r²SCAN+rVV10 gives perovskite SrTiO3 with 2 interstitial H and 1 Sr vacancy in 8 formula units (lowest arrangement found, stress-free, space group Pm, pseudocubic axes a ≤ b ≤ c) (remark: not checked against measurements; omits the quantum motion that keeps real SrTiO3 non-polar; includes local shifts around the defects) a site-averaged Ti polar displacement δ_a of 0.056 Å, a mean Ti polar displacement along the b axis of 0.000 Å and a mean Ti polar displacement along the c axis of 0.131 Å.
DFT (LDA) predicts that rutile TiO₂ with 1 Ti replaced by Ca and 1 oxygen vacancy in a supercell of 12 formula units (zero-stress geometry in Pm, lowest-energy atomic arrangement found, directions of the perfect rutile cell, taking a ≤ b) (remark: not checked against measurements; the rutile cell is partly reconstructed; the rutile cell can't hold a distortion that may lower it; functionals disagree on whether it's polar; undoped rutile TiO2 comes out much too soft; includes local shifts around the defects) has a site-averaged Ti polar displacement δ_a of 0.001 Å, a mean Ti polar displacement along the b axis of 0.001 Å and a mean Ti polar displacement along the c axis of 0.068 Å.